First-principles data

Pt$_{5}$AlP (101) surface (space group P4/mmm), outermost layer Pt, subsurface Pt and Pt / r²SCAN / WF 4.91 eV
LaNiP (10-14) surface (space group P6$_{3}$/mmc), outermost layer NiP, subsurface 2 La / r²SCAN / WF 3.08 eV
Mg(NO3)3 (space group Cc), (001) surface, ending in Mg over 3 O / r²SCAN / WF 8.48 eV
RhSn4 (space group P3121), (10-11) surface, ending in half a plane of Sn over 4 Sn / r²SCAN / WF 4.34 eV